Simulation summary

TaNbN2 (P3m1) was studied in HSE06, where its density of states within about 0.4 eV of the Fermi level equals 0.137 states/eV per atom.
An Au_{Co} center (12-fold site) in rhombohedral Co7Ge3Si3Ti4 (R3m) (1 in 14) was studied in LDA, where its density of states within about 0.4 eV of the Fermi level equals 0.831 states/eV per atom.
Within PBEsol, a neutral Cu_{Sb} center (site 3 of 3) in tetragonal Sr2AgCu3Sb4 (strontium silver copper antimonide) (P-4m2) (40-atom cell) is found to have a density of states within about 0.4 eV of the Fermi level of 0.303 states/eV per atom.
Within OFR2, tetragonal HfBi2 intermetallic (P4/nmm) (remark: doubtful) is found to have a density of states within about 0.4 eV of the Fermi level of 0.349 states/eV per atom.
A W_{Bi} center in monoclinic As2BiLa4Se (P2/m) (1 in 4) was studied in r²SCAN, where its density of states within about 0.4 eV of the Fermi level equals 0.246 states/eV per atom.
Within r²SCAN, a neutral Sc_{Al} center (next to 2 Al, 4 Fe and 6 Sc) in orthorhombic ScFeAl intermetallic (Amm2) (36-atom cell) is found to have a density of states within about 0.4 eV of the Fermi level of 0.672 states/eV per atom, a spin polarisation near the Fermi level of -27.86 %, a net spin moment of the cell of 19.43 μB and a largest spin moment on one atom of 2.529 μB.
tetragonal BiGa4PSb2 (P-42m) was studied in PBEsol, where its density of states within about 0.4 eV of the Fermi level equals 0.079 states/eV per atom, its shear modulus (Hill average) equals 30.73 GPa, its Young's modulus (Hill average) equals 77.58 GPa, its highest zone-centre vibration of the computed cell equals 300.8 cm⁻¹, its energy of mixing from Ga4PBi3 and Ga4PSb3 in the P-43m structure equals 4.529 meV/atom and its Poisson's ratio (Hill average) equals 0.262.
Within r²SCAN, rhombohedral La6RuIr2Rh intermetallic (R3) is found to have a density of states within about 0.4 eV of the Fermi level of 0.536 states/eV per atom.
A Hg_{Al} center in tetragonal NbPd2Al intermetallic (P4/mmm) (1 in 8) was studied in HSE12s (remark: doubtful: the average over energy may be far from the value at the Fermi level itself, and can even change the other way), where its density of states within about 0.4 eV of the Fermi level equals 0.495 states/eV per atom.
A neutral Sr_{Ca} center (next to 4 Ba and 8 Ca) in triclinic Ba4Sr4Ca5 intermetallic (P-1) (26-atom cell) was studied in r2SCAN+SOC, where its density of states within about 0.4 eV of the Fermi level equals 1.396 states/eV per atom.
hexagonal Ag2In intermetallic (P-6m2) was studied in r2SCAN+SOC (remark: doubtful), where its density of states within about 0.4 eV of the Fermi level equals 0.245 states/eV per atom.
triclinic VHf2NbC4 (vanadium hafnium niobium carbide) (P-1) was studied in HSE12, where its density of states within about 0.4 eV of the Fermi level equals 0.286 states/eV per atom.
Within HSE03, a neutral Ti interstitial in TiNbAlN (P-6m2) (32-atom cell) is found to have a density of states within about 0.4 eV of the Fermi level of 0.417 states/eV per atom.
A neutral Ag vacancy (12-fold site) in MgAg5Zn (P4/mmm) (28-atom cell) was studied in HSE12, where its density of states within about 0.4 eV of the Fermi level equals 0.269 states/eV per atom.
Within PBEsol, trigonal YbPdTl intermetallic (P31m) (remark: doubtful: the average over energy may be far from the value at the Fermi level itself, and can even change the other way) is found to have a density of states within about 0.4 eV of the Fermi level of 3.834 states/eV per atom.
Within r²SCAN, a neutral N_{i} center in trigonal HfTa5N6 (hafnium tantalum nitride) (P-3m1) (48-atom cell) is found to have a density of states within about 0.4 eV of the Fermi level of 0.284 states/eV per atom.
orthorhombic Y6Zn5Sn intermetallic (Immm) was studied in r2SCAN+D3(BJ), where its density of states within about 0.4 eV of the Fermi level equals 0.655 states/eV per atom.
Ti substituting for Zr in ZrNbSi2As2 (P4mm) (1 in 4) was studied in HSE06, where its density of states within about 0.4 eV of the Fermi level equals 0.225 states/eV per atom.
A neutral V_{Li} center in cubic LiTcF6 (lithium technetium fluoride) (Fm-3m) (32-atom cell) was studied in r2SCAN-L, where its density of states within about 0.4 eV of the Fermi level equals 1.009 states/eV per atom.
Within PBEsol, a Si_{Al} center (site 1 of 4) in trigonal NiCu5Al4 intermetallic (P3m1) (6.25% Si) (remark: doubtful: differences from other cells or methods may come from unequal k-meshes, smearings or other settings) is found to have a density of states within about 0.4 eV of the Fermi level of 0.473 states/eV per atom.
An Al_{Ni} center in tetragonal MnFe2Ni intermetallic (P4mm) (1 in 9) was studied in PBEsol (remark: doubtful), where its density of states within about 0.4 eV of the Fermi level equals 1.220 states/eV per atom.
Within PBEsol, a Fe_{Co} center (4-fold site) in hexagonal AsCo6MgP3 (P-6m2) (1 in 18) is found to have a density of states within about 0.4 eV of the Fermi level of 0.620 states/eV per atom, a spin polarisation near the Fermi level of -0.14 %, a net spin moment of the cell of 0.140 μB and a largest spin moment on one atom of 0.102 μB.
A neutral V_{Zr} center in tetragonal Zr2NiAl8 intermetallic (P4/mmm) (33-atom cell) was studied in PBEsol, where its density of states within about 0.4 eV of the Fermi level equals 0.353 states/eV per atom.
Within GFN1-xTB (tight binding), a Mg_{Nb} center in 1T-NbS2 (11.1% Mg) (remark: doubtful: it relaxed to a cell whose proportions differ from the given one's by over 8%) is found to have a density of states within about 0.4 eV of the Fermi level of 0.925 states/eV per atom.